Calculated properties

| compound | space group | system | method | remark | result |
|---|---|---|---|---|---|
| MgGa | I41/a | r2SCAN structure | PBEsol | - | G/A (ballistic) across (001) 0.398 ×10¹⁵ S/m²; G/A (ballistic) across (100) 0.536 ×10¹⁵ S/m²; G/A (ballistic) across (110) 0.533 ×10¹⁵ S/m²; G/A (ballistic) across (101) 0.422 ×10¹⁵ S/m²; G/A (ballistic) across (111) 0.437 ×10¹⁵ S/m² |
| C54 TiSi2 | Fddd | r2SCAN structure, axes a < b < c | r²SCAN | - | G/A (ballistic) across (111) 0.640 ×10¹⁵ S/m² |
| InCd3 | Pm-3m | r2SCAN structure | PBEsol | the lattice has imaginary phonons at 295 K in one or more functionals | G/A (ballistic) across (001) 0.877 ×10¹⁵ S/m²; G/A (ballistic) across (110) 0.872 ×10¹⁵ S/m²; G/A (ballistic) across (111) 0.865 ×10¹⁵ S/m² |
| PbCaLi | P-6m2 | r2SCAN structure | HSE06 | - | G/A (ballistic) across (0001) 0.208 ×10¹⁵ S/m²; G/A (ballistic) across (10-10) 0.214 ×10¹⁵ S/m²; G/A (ballistic) across (11-20) 0.219 ×10¹⁵ S/m²; G/A (ballistic) across (10-11) 0.217 ×10¹⁵ S/m² |